Calculated properties

## Zn-Y-Pd compound ZnYPd2 [P4/mmm, tetragonal]
TM results
volume: 17.3 Å3/atom

## Ag2S2Se2SiZn [Fmm2, orthorhombic]
DFT-PBEsol results
remark: doubtful
mean electronic dielectric constant ε_∞: 7.948
mean long-wavelength refractive index: 2.819

## YCl (yttrium monochloride) [R-3m, rhombohedral]
DFT-r2SCAN results
volume: 29.2 Å3/atom

## calcium chromium arsenide CaCr2As2 [P-3m1, trigonal]
DFT-PBEsol results
remark: not the ground state
lowest zone-center optical phonon frequency (negative if imaginary): 106.7 cm-1

## manganese platinum oxide MnPtO4 [P-1, triclinic]
r2SCAN+rVV10 results
D_calc: 7.914 g/cc
mean nearest-neighbour distance: 1.929 Å
a: 2.982 Å
unit cell dimension b: 5.173 Å
unit-cell parameter c: 5.205 Å
mean Pt-site bond distance (CN = 6): 2.013 Å

## rock-salt TiC [Fm-3m], -0.75% uniaxial strain along [001]
HSE03 results
lowest zone-center optical phonon frequency (negative if imaginary): 527.2 cm-1

## magnesium mercury zinc telluride Mg2HgZn3Te6 [P3m1, trigonal]
DFT-r2SCAN results
remark: without LO-TO splitting
highest Γ-point phonon frequency: 287 cm-1

## ordered Mg0.25Hg0.75S [P3m1, trigonal], +4.5% [1-100]/[0001] shear strain
DFT-PBEsol results
lowest zone-center optical phonon frequency (negative if imaginary): 22.13 cm-1